First-principles data

TASK gives copper aluminum telluride [Ama2, orthorhombic] an effective mass of electrons of 0.24 m₀.
rev-vdW-DF2 predicts that N2S3O [Cc, monoclinic] (remark: doubtful) has an effective mass of electrons of 7.24 m₀.
LDA gives cubic double perovskite strontium aluminum tantalate an effective mass of electrons of 0.74 m₀.
r²SCAN gives ilmenite-type magnesium metagermanate [R-3, rhombohedral] (-0.5% axial strain in the [1-100] direction) an effective mass of electrons of 0.36 m₀.
r²SCAN predicts that TiMnO4 [P21/c, monoclinic] ((001)-plane biaxial strain: +2%, cell clamped out of plane) (remark: doubtful) has an effective mass of electrons of 0.62 m₀.
BLYP predicts that wurtz-stannite MgCu2SiSe4 ((010) in-plane biaxial strain of +4.5%) has an effective mass of electrons of 0.12 m₀.
r²SCAN predicts that tetragonal YNbO4 [I41/a] (+2% biaxial strain in the (001) plane, other dimensions held) has an effective mass of electrons of 2.23 m₀.
GGA-PBEsol predicts that TeSe3O [P1] (+3% biaxial strain in the (001) plane, other dimensions held) has an effective mass of electrons of 0.69 m₀.
r²SCAN-L gives LiZrCoSi [F-43m] an effective mass of electrons of 2.00 m₀.
r²SCAN+rVV10 predicts that ordered SrPb2O2Br0.5Cl1.5 [P1, triclinic] ((001) in-plane biaxial strain of -3%) has an effective mass of electrons of 0.61 m₀.
rev-vdW-DF2 gives tritin tetroxide [P21/c, monoclinic] (uniaxial ε_[001] = +1.5%, ε⊥ = 0) an effective mass of electrons of 0.60 m₀.
GGA-PBEsol gives K3Nb2S11 [C2/c, monoclinic] (remark: doubtful: the differences between the cells may be largely numerical noise or rounding) an effective mass of electrons of 3.80 m₀.
r²SCAN gives K4HgP2 [R-3m, rhombohedral] ((11-20) in-plane biaxial strain of -0.5%) an effective mass of electrons of 0.31 m₀.
r²SCAN predicts that La3TiO4Cl5 [Pnma, orthorhombic] ((100)-plane biaxial strain: -3%, cell clamped out of plane) has an effective mass of electrons of 2.14 m₀.
rVV10 gives Sn6H16O4P2 [P-1, triclinic] ((100) in-plane biaxial strain of +1.5%) (remark: doubtful: it relaxed to a cell whose proportions differ from the given one's by over 8%) an effective mass of electrons of 0.56 m₀.
mTASK predicts that CsAgBr2 [P4/nmm, tetragonal] has an effective mass of electrons of 0.34 m₀.
GGA-PBEsol gives BeCd6Se7 [R3] an effective mass of electrons of 0.08 m₀.
r²SCAN predicts that Cs3NbO4 [I-42m, tetragonal] has an effective mass of electrons of 0.52 m₀.
r²SCAN predicts that Pb4Hf3O10 [I4/mmm] has an effective mass of electrons of 0.41 m₀.
r²SCAN predicts that Ga2Al2PAs3 [P3m1] (+1% uniaxial strain along [0001]) has an effective mass of electrons of 0.33 m₀.
GGA-PBEsol predicts that Cd5OTe4 [I-4m2, tetragonal] (uniaxial ε_[001] = -3.6%, ε⊥ = 0) has an effective mass of electrons of 0.05 m₀.
r²SCAN predicts that TlTaF6 [R-3m, rhombohedral] (remark: doubtful) has an effective mass of electrons of 5.22 m₀.
GGA-PBEsol gives ordered Zn0.5Cd0.5GePAs [C2, monoclinic] (under +4.5% shear between [010] and [100]) (remark: doubtful: the gap is so narrow that the bands may be inverted) an effective mass of electrons of 0.04 m₀.
HSE predicts that ordered Mg0.25Cd0.75Se0.25Te0.75 [Amm2, orthorhombic] has an effective mass of electrons of 0.12 m₀.